Calculations on ZrO2 in the tetragonal P42/nmc structure with Er replacing 6.25% of the cations, charge-balanced by vacancies on 1.56% of the O sites (-2% biaxial strain relative to the polar phase's (111) plane, lowest-energy orientation for this phase, one Zr30Er2O63 SQS cell) with HSE06 on r²SCAN+rVV10 geometries (remark: the same calculation in r2SCAN+rVV10 missed its lab check) yield an energy above the polar Pca2_1 film of -12.1 meV per formula unit.
With DFT (r2SCAN), we obtain for tetragonal (P42/nmc) Hf0.5Zr0.5O2 with Y on 6.25% of the cation sites and Ta on 6.25% of the cation sites (clamped to the polar phase's (001) plane at 0% biaxial strain, in its own lowest orientation, one quasi-random Hf14Zr14Y2Ta2O64 cell) (remark: the same calculation in r2SCAN+rVV10 missed its lab check) an energy above the polar Pca2_1 film of 40.7 meV per formula unit.
With DFT (r2SCAN), we obtain for tetragonal (P42/nmc) HfO2 with Sr on 6.25% of the cation sites and compensating vacancies on 3.12% of the O sites (clamped to the polar phase's (111) plane at -2% biaxial strain, in its own lowest orientation, one quasi-random Hf30Sr2O62 cell) (remark: the same calculation in r2SCAN+rVV10 missed its lab check; the tetragonal cell is distorted, and is tetragonal only on average) an energy above the polar Pca2_1 film of -32.7 meV per formula unit.
Calculations on polar orthorhombic (Pca21) HfO2 with Ti on 12.5% of the cation sites (+2% biaxial strain relative to the polar phase's (111) plane, lowest-energy orientation for this phase, one Hf28Ti4O64 SQS cell) with r²SCAN+rVV10 (remark: not checked against measurements) yield an energy above the polar Pca2_1 film of 0.0 meV per formula unit.
Calculations on monoclinic ZrO2, space group P21/c, doped with barium (6.25% of cation sites) and containing 3.12% compensating oxygen vacancies (+2% biaxial strain relative to the polar phase's (001) plane, lowest-energy orientation for this phase, one Zr30Ba2O62 SQS cell) with DFT-PBEsol (remark: not checked against measurements) yield an energy above the polar Pca2_1 film of -38.4 meV per formula unit.
With DFT (LDA), we obtain for monoclinic HfO2, space group P21/c, doped with gadolinium (6.25% of cation sites) and containing 1.56% compensating oxygen vacancies (+3% biaxial strain relative to the polar phase's (001) plane, lowest-energy orientation for this phase, one Hf30Gd2O63 SQS cell) (remark: not checked against measurements) an energy above the polar Pca2_1 film of -103.7 meV per formula unit.
Calculations on antipolar orthorhombic (Pbca) HfO2 doped with 6.25 cat.% Lu, charge-compensated by oxygen vacancies on 1.56% of the O sites (-2% biaxial strain relative to the polar phase's (001) plane, lowest-energy orientation for this phase, one Hf30Lu2O63 SQS cell) with DFT (r2SCAN) (remark: not checked against measurements) yield an energy above the polar Pca2_1 film of -42.3 meV per formula unit.
Calculations on P42/nmc-phase ZrO2 (tetragonal) (coherent with the (101) plane of the polar phase at -1% biaxial strain, in its own most stable orientation) with DFT-PBEsol (remark: the same calculation in r2SCAN+rVV10 missed its lab check) yield an energy above the polar Pca2_1 film of 27.0 meV per formula unit.
With r²SCAN+rVV10, we obtain for antipolar orthorhombic (Pbca) HfO2 with Sc on 12.5% of the cation sites and compensating vacancies on 3.12% of the O sites (clamped to the polar phase's (001) plane at -2% biaxial strain, in its own lowest orientation, one quasi-random Hf28Sc4O62 cell) (remark: not checked against measurements) an energy above the polar Pca2_1 film of -44.1 meV per formula unit.
With HSE06 on r²SCAN+rVV10 geometries, we obtain for polar orthorhombic (Pca21) Hf0.5Zr0.5O2 with Ce on 12.5% of the cation sites (-2% biaxial strain relative to the polar phase's (001) plane, lowest-energy orientation for this phase, one Hf14Zr14Ce4O64 SQS cell) (remark: not checked against measurements) an energy above the polar Pca2_1 film of -26.0 meV per formula unit.
With DFT (LDA), we obtain for tetragonal (P42/nmc) Hf0.5Zr0.5O2 with La on 12.5% of the cation sites and compensating vacancies on 3.12% of the O sites (clamped to the polar phase's (001) plane at 0% biaxial strain, in its own lowest orientation, one quasi-random Hf14Zr14La4O62 cell) (remark: the same calculation in r2SCAN+rVV10 missed its lab check; the tetragonal cell is distorted, and is tetragonal only on average) an energy above the polar Pca2_1 film of -28.0 meV per formula unit.